DFT results

Formula & Symmetry & Case & Theory & Result \\
\hline
YGaAl₄N₆ & Cm & +3% equibiaxial strain in (100) & PBEsol & lattice constant a 11.55 Å; lattice constant b 3.322 Å; lattice constant c 7.836 Å; density 4.024 g/cm³; mean distance to the nearest neighbour 1.931 Å; shortest distance from Ga to its first shell of neighbours 1.912 Å \\
Mg₂TlZn & F-43m & - & PET-MAD-S 1.6 (machine-learned potential) & volume 21.4 Å³/atom \\
Mg₂Zn₂S₃Se & P1 & P1 configuration, 50% heteroatomic pairs & r²SCAN & energy relative to the Cm order with 58% unlike pairs 13.86 meV/atom \\
Ni₆CuAl & P4/mmm & sheared by +3.6% between the [001] and [110] axes & EAM (force field) & energy relative to the unstrained cell 4.198 meV/atom; shear stress 3.218 GPa \\